We ran DFT (PBEsol) on Mn replacing Fe in LiFeP [#129] (1/8 substitution) and found that its cell length a is 3.650 Å, its unit-cell parameter c is 5.912 Å, its mean dopant–neighbour distance over the 4 closest atoms is 2.241 Å and its relative variation of the volume per atom is 0.219 %.
We ran DFT (PBEsol) on S substituting for N (site 1 of 7) in Hf7ZrCN7 [P1] (1 in 14) and found that its cell length a is 3.172 Å, its lattice parameter b is 5.487 Å, its unit-cell parameter c is 11.39 Å, its mean dopant–neighbour distance over the 6 closest atoms is 2.430 Å and its relative variation of the volume per atom is 2.852 %.
We ran DFT (PBE) on Al replacing Si in beta-silicon nitride [#176] (1/12 substitution) and found that its cell length a is 7.708 Å, its unit-cell parameter c is 2.938 Å, its mean dopant–neighbour distance over the 4 closest atoms is 1.842 Å and its relative variation of the volume per atom is 1.666 %.
When GaAl3P2As2 [#1] is calculated with DFT (PBEsol), the cell length a is 3.938 Å, the lattice parameter b is 6.817 Å and the unit-cell parameter c is 6.820 Å.